With harmonic transition-state theory on r²SCAN+rVV10//rev-vdW-DF2, we obtain for the reaction Mo(HCl)N* → MoN* + HCl* on Mo/N-terminated β-Mo2N(001) (remark: the same calculation in rev-vdW-DF2 missed its lab check on barriers) a base-10 logarithm of the forward reaction rate constant in s⁻¹ at 200 °C of 8.3, a base-10 logarithm of the forward reaction rate constant in s⁻¹ at 300 °C of 9.1, a base-10 logarithm of the forward reaction rate constant in s⁻¹ at 400 °C of 9.6 and a log₁₀(k_−1/s⁻¹), reverse step, per site with θ = 1 for each reacting adsorbate, T = 300 °C of 11.4.
Calculations on the reaction CH3CH2CH3* → CH3CH2CH2* + H* on N/Ti-terminated TiN(100) with harmonic transition-state theory on r²SCAN+rVV10//rev-vdW-DF2 (remark: the same calculation in rev-vdW-DF2 missed its lab check on barriers) yield a base-10 logarithm of the forward reaction rate constant in s⁻¹ at 200 °C of -2.6, a base-10 logarithm of the forward reaction rate constant in s⁻¹ at 300 °C of -0.1, a base-10 logarithm of the forward reaction rate constant in s⁻¹ at 400 °C of 1.7, a log₁₀(k_−1/s⁻¹), reverse step, per site with θ = 1 for each reacting adsorbate, T = 300 °C of 6.9 and a log10 of the fraction of gas-phase collisions with the surface that lead to reaction at 300 °C of -12.0.
With harmonic transition-state theory on rev-vdW-DF2, we obtain for the reaction WCl* → W* + Cl* on W(110) (remark: this method missed its lab check on barriers) a base-10 logarithm of the forward reaction rate constant in s⁻¹ at 200 °C of 7.5, a base-10 logarithm of the forward reaction rate constant in s⁻¹ at 300 °C of 8.4, a base-10 logarithm of the forward reaction rate constant in s⁻¹ at 400 °C of 9.0 and a log₁₀(k_−1/s⁻¹), reverse step, per site with θ = 1 for each reacting adsorbate, T = 300 °C of 8.6.
Calculations on F–P bond scission of PF* to F* + P* over Ru(0001) with harmonic transition-state theory on optB88-vdW//rev-vdW-DF2 (remark: the same calculation in rev-vdW-DF2 missed its lab check on barriers) yield a base-10 logarithm of the forward reaction rate constant in s⁻¹ at 200 °C of 4.6, a base-10 logarithm of the forward reaction rate constant in s⁻¹ at 300 °C of 6.1, a base-10 logarithm of the forward reaction rate constant in s⁻¹ at 400 °C of 7.1 and a log₁₀(k_−1/s⁻¹), reverse step, per site with θ = 1 for each reacting adsorbate, T = 300 °C of 5.7.
Calculations on the bond-breaking step that turns adsorbed CHOH into adsorbed COH plus hydrogen adatom on Si/Ti-terminated Ti5Si3(0001) with harmonic transition-state theory on rev-vdW-DF2 (remark: this method missed its lab check on barriers; the program warned about an electronic state; the saddle is mainly another motion than the bond's breaking) yield a base-10 logarithm of the forward reaction rate constant in s⁻¹ at 200 °C of 4.8, a base-10 logarithm of the forward reaction rate constant in s⁻¹ at 300 °C of 6.3, a base-10 logarithm of the forward reaction rate constant in s⁻¹ at 400 °C of 7.3 and a log₁₀(k_−1/s⁻¹), reverse step, per site with θ = 1 for each reacting adsorbate, T = 300 °C of -1.7.
With harmonic transition-state theory on RPBE//rev-vdW-DF2, we obtain for the dissociation of adsorbed PF into adsorbed F and P on Al-terminated RuAl(100) (remark: no saddle, as the path falls straight to the products) a base-10 logarithm of the forward reaction rate constant in s⁻¹ at 200 °C of 7.8, a base-10 logarithm of the forward reaction rate constant in s⁻¹ at 300 °C of 8.5, a base-10 logarithm of the forward reaction rate constant in s⁻¹ at 400 °C of 9.1 and a log₁₀(k_−1/s⁻¹), reverse step, per site with θ = 1 for each reacting adsorbate, T = 300 °C of -9.8.
Calculations on the reaction CO* → C* + O* on Si-terminated C54-TiSi2(111) with harmonic transition-state theory on r²SCAN+rVV10//rev-vdW-DF2 (remark: the same calculation in rev-vdW-DF2 missed its lab check on barriers; the surface itself rearranges; a much lower path may exist; only an estimate, as no saddle converged) yield a base-10 logarithm of the forward reaction rate constant in s⁻¹ at 200 °C of 1.4, a base-10 logarithm of the forward reaction rate constant in s⁻¹ at 300 °C of 3.3, a base-10 logarithm of the forward reaction rate constant in s⁻¹ at 400 °C of 4.5, a log₁₀(k_−1/s⁻¹), reverse step, per site with θ = 1 for each reacting adsorbate, T = 300 °C of -5.2 and a log10 of the fraction of gas-phase collisions with the surface that lead to reaction at 300 °C of -1.0.
Calculations on the reaction HMe-amd* → Me-amd* + H* on Al/Ni-terminated NiAl(110) (HMe-amd: N,N'-dimethylacetamidine, Me-amd: N,N'-dimethylacetamidinate) with harmonic transition-state theory on optB88-vdW//rev-vdW-DF2 (remark: the same calculation in rev-vdW-DF2 missed its lab check on barriers) yield a base-10 logarithm of the forward reaction rate constant in s⁻¹ at 200 °C of 10.7, a base-10 logarithm of the forward reaction rate constant in s⁻¹ at 300 °C of 11.4, a base-10 logarithm of the forward reaction rate constant in s⁻¹ at 400 °C of 11.9, a log₁₀(k_−1/s⁻¹), reverse step, per site with θ = 1 for each reacting adsorbate, T = 300 °C of 5.0 and a log10 of the fraction of gas-phase collisions with the surface that lead to reaction at 300 °C of 0.0.
With harmonic transition-state theory on RPBE//rev-vdW-DF2, we obtain for SiCl3F* → SiCl3* + F* on the Si-terminated Mo5Si3(110) surface (remark: the reactant is unbound in this method, so this means little) a base-10 logarithm of the forward reaction rate constant in s⁻¹ at 200 °C of 0.6, a base-10 logarithm of the forward reaction rate constant in s⁻¹ at 300 °C of 2.6 and a base-10 logarithm of the forward reaction rate constant in s⁻¹ at 400 °C of 4.0.
Calculations on decomposition of surface-bound Co(CH3C(O)CHC(CH2)O) to adsorbed Co and adsorbed CH3C(O)CHC(CH2)O on cobalt (0001) with harmonic transition-state theory on rev-vdW-DF2 (remark: this method missed its lab check on barriers) yield a base-10 logarithm of the forward reaction rate constant in s⁻¹ at 200 °C of 4.9, a base-10 logarithm of the forward reaction rate constant in s⁻¹ at 300 °C of 6.2, a base-10 logarithm of the forward reaction rate constant in s⁻¹ at 400 °C of 7.1 and a log₁₀(k_−1/s⁻¹), reverse step, per site with θ = 1 for each reacting adsorbate, T = 300 °C of 9.8.
Calculations on the dissociation step *CHNH2 → *NH2 + *CH on the (110) facet of CoAl terminated by both Al and Co with harmonic transition-state theory on optB88-vdW//rev-vdW-DF2 (remark: the same calculation in rev-vdW-DF2 missed its lab check on barriers) yield a base-10 logarithm of the forward reaction rate constant in s⁻¹ at 200 °C of 9.6, a base-10 logarithm of the forward reaction rate constant in s⁻¹ at 300 °C of 10.3, a base-10 logarithm of the forward reaction rate constant in s⁻¹ at 400 °C of 10.8 and a log₁₀(k_−1/s⁻¹), reverse step, per site with θ = 1 for each reacting adsorbate, T = 300 °C of 3.3.
Calculations on the reaction cyclo[CCCHCHCH]* → cyclo[CCCCHCH]* + H* on Sc/Si-terminated ScSi(010) (axes c < a < b) with harmonic transition-state theory on rev-vdW-DF2 (remark: this method missed its lab check on barriers; the barrier may be too low, as DFT didn't follow the whole path) yield a base-10 logarithm of the forward reaction rate constant in s⁻¹ at 200 °C of -0.9, a base-10 logarithm of the forward reaction rate constant in s⁻¹ at 300 °C of 1.5, a base-10 logarithm of the forward reaction rate constant in s⁻¹ at 400 °C of 3.1 and a log₁₀(k_−1/s⁻¹), reverse step, per site with θ = 1 for each reacting adsorbate, T = 300 °C of 2.8.
Calculations on SiCl2I2* → SiClI2* + Cl* on the Si-terminated TaSi2(10-12) surface with harmonic transition-state theory on optB88-vdW//rev-vdW-DF2 (remark: the same calculation in rev-vdW-DF2 missed its lab check on barriers) yield a base-10 logarithm of the forward reaction rate constant in s⁻¹ at 200 °C of 8.7, a base-10 logarithm of the forward reaction rate constant in s⁻¹ at 300 °C of 9.3, a base-10 logarithm of the forward reaction rate constant in s⁻¹ at 400 °C of 9.7, a log₁₀(k_−1/s⁻¹), reverse step, per site with θ = 1 for each reacting adsorbate, T = 300 °C of -2.1 and a log10 of the fraction of gas-phase collisions with the surface that lead to reaction at 300 °C of -2.5.
With harmonic transition-state theory on r²SCAN+rVV10//rev-vdW-DF2, we obtain for the reaction SiH3CH3* → SiH2CH3* + H* on Si-terminated NiSi2(111) (remark: the same calculation in rev-vdW-DF2 missed its lab check on barriers) a base-10 logarithm of the forward reaction rate constant in s⁻¹ at 200 °C of 5.4, a base-10 logarithm of the forward reaction rate constant in s⁻¹ at 300 °C of 6.5, a base-10 logarithm of the forward reaction rate constant in s⁻¹ at 400 °C of 7.3, a log₁₀(k_−1/s⁻¹), reverse step, per site with θ = 1 for each reacting adsorbate, T = 300 °C of -1.1 and a log10 of the fraction of gas-phase collisions with the surface that lead to reaction at 300 °C of -6.1.
Calculations on the decomposition of adsorbed acetylacetonate to CH3C(O)CC(CH3)O* and H* over Ir(211) (acac: acetylacetonate) with harmonic transition-state theory on r²SCAN+rVV10//rev-vdW-DF2 (remark: the same calculation in rev-vdW-DF2 missed its lab check on barriers) yield a base-10 logarithm of the forward reaction rate constant in s⁻¹ at 200 °C of 8.1, a base-10 logarithm of the forward reaction rate constant in s⁻¹ at 300 °C of 9.0, a base-10 logarithm of the forward reaction rate constant in s⁻¹ at 400 °C of 9.7 and a log₁₀(k_−1/s⁻¹), reverse step, per site with θ = 1 for each reacting adsorbate, T = 300 °C of 4.2.
With harmonic transition-state theory on rev-vdW-DF2, we obtain for the surface reaction Si2H6(ads) + Cl(ads) → SiH3SiH2(ads) + HCl(ads) on Ni/Si-terminated NiSi(111) (remark: this method missed its lab check on barriers) a log10 of the forward reaction rate per site in s⁻¹ at unit coverages and 200 °C of 1.0, a log10 of the forward reaction rate per site in s⁻¹ at unit coverages and 300 °C of 3.2, a log10 of the forward reaction rate per site in s⁻¹ at unit coverages and 400 °C of 4.8 and a log₁₀(k_−1/s⁻¹), reverse step, per site with θ = 1 for each reacting adsorbate, T = 300 °C of 6.7.
With harmonic transition-state theory on RPBE//rev-vdW-DF2, we obtain for the surface reaction C4(star, ad) → CCC(ad) + C(ad) on the Al-terminated Al3Ti(110) slab (star-C4: three bare carbon atoms around a fourth) a base-10 logarithm of the forward reaction rate constant in s⁻¹ at 200 °C of 5.6, a base-10 logarithm of the forward reaction rate constant in s⁻¹ at 300 °C of 7.0, a base-10 logarithm of the forward reaction rate constant in s⁻¹ at 400 °C of 8.0 and a log₁₀(k_−1/s⁻¹), reverse step, per site with θ = 1 for each reacting adsorbate, T = 300 °C of -3.6.
Calculations on the surface reaction IrH(PF3)* → Ir(PF3)* + H* on the Si-terminated IrSi(011) surface (axes b < a < c) with harmonic transition-state theory on optB88-vdW//rev-vdW-DF2 (remark: the same calculation in rev-vdW-DF2 missed its lab check on barriers) yield a base-10 logarithm of the forward reaction rate constant in s⁻¹ at 200 °C of 3.7, a base-10 logarithm of the forward reaction rate constant in s⁻¹ at 300 °C of 5.3, a base-10 logarithm of the forward reaction rate constant in s⁻¹ at 400 °C of 6.5 and a log₁₀(k_−1/s⁻¹), reverse step, per site with θ = 1 for each reacting adsorbate, T = 300 °C of 8.5.
Calculations on dissociation of adsorbed AlHI into adsorbed AlH and an adsorbed I atom on Al-terminated γ-TiAl(110) with harmonic transition-state theory on rev-vdW-DF2 (remark: this method missed its lab check on barriers) yield a base-10 logarithm of the forward reaction rate constant in s⁻¹ at 200 °C of 11.5, a base-10 logarithm of the forward reaction rate constant in s⁻¹ at 300 °C of 11.7, a base-10 logarithm of the forward reaction rate constant in s⁻¹ at 400 °C of 11.9 and a log₁₀(k_−1/s⁻¹), reverse step, per site with θ = 1 for each reacting adsorbate, T = 300 °C of 11.6.
Calculations on the decomposition of surface-bound RhO2 to surface-bound RhO and oxygen adatom on Rh(211) with harmonic transition-state theory on r²SCAN+rVV10//rev-vdW-DF2 (remark: the same calculation in rev-vdW-DF2 missed its lab check on barriers; the slab's lower magnetic state isn't used) yield a base-10 logarithm of the forward reaction rate constant in s⁻¹ at 200 °C of 9.8, a base-10 logarithm of the forward reaction rate constant in s⁻¹ at 300 °C of 10.3, a base-10 logarithm of the forward reaction rate constant in s⁻¹ at 400 °C of 10.7 and a log₁₀(k_−1/s⁻¹), reverse step, per site with θ = 1 for each reacting adsorbate, T = 300 °C of 8.1.
With harmonic transition-state theory on RPBE//rev-vdW-DF2, we obtain for the reaction Ru(tmm)(CO)* → Ru(tmm)* + CO* on Ru/Si-terminated CsCl-type RuSi(110) (tmm: trimethylenemethane) a base-10 logarithm of the forward reaction rate constant in s⁻¹ at 200 °C of 9.4, a base-10 logarithm of the forward reaction rate constant in s⁻¹ at 300 °C of 10.0, a base-10 logarithm of the forward reaction rate constant in s⁻¹ at 400 °C of 10.4 and a log₁₀(k_−1/s⁻¹), reverse step, per site with θ = 1 for each reacting adsorbate, T = 300 °C of 11.3.
Calculations on Al(CH3)3Cl* → Al(CH3)3* + Cl* on the Al-terminated Al3Ta(110) surface with harmonic transition-state theory on RPBE//rev-vdW-DF2 (remark: only an estimate, as no saddle converged) yield a base-10 logarithm of the forward reaction rate constant in s⁻¹ at 200 °C of 10.8, a base-10 logarithm of the forward reaction rate constant in s⁻¹ at 300 °C of 11.3, a base-10 logarithm of the forward reaction rate constant in s⁻¹ at 400 °C of 11.6 and a log₁₀(k_−1/s⁻¹), reverse step, per site with θ = 1 for each reacting adsorbate, T = 300 °C of 11.3.
Calculations on the reaction Mo(PhEt)2* + O* → Mo(cyclo[C(CHCH3)CHCHCHCHCH])(PhEt)* + OH* on Mo(110) (PhEt: ethylbenzene) with harmonic transition-state theory on RPBE//rev-vdW-DF2 yield a log10 of the forward reaction rate per site in s⁻¹ at unit coverages and 200 °C of -0.9, a log10 of the forward reaction rate per site in s⁻¹ at unit coverages and 300 °C of 1.5, a log10 of the forward reaction rate per site in s⁻¹ at unit coverages and 400 °C of 3.2 and a log₁₀(k_−1/s⁻¹), reverse step, per site with θ = 1 for each reacting adsorbate, T = 300 °C of -8.3.
With harmonic transition-state theory on r²SCAN+rVV10//rev-vdW-DF2, we obtain for NbCl5* → NbCl4* + Cl* on the Si-terminated NbSi2(10-12) surface (remark: the same calculation in rev-vdW-DF2 missed its lab check on barriers; the surface itself rearranges; it probably has a faster way to split) a base-10 logarithm of the forward reaction rate constant in s⁻¹ at 200 °C of 12.4, a base-10 logarithm of the forward reaction rate constant in s⁻¹ at 300 °C of 12.5, a base-10 logarithm of the forward reaction rate constant in s⁻¹ at 400 °C of 12.6, a log₁₀(k_−1/s⁻¹), reverse step, per site with θ = 1 for each reacting adsorbate, T = 300 °C of 5.5 and a log10 of the fraction of gas-phase collisions with the surface that lead to reaction at 300 °C of 0.0.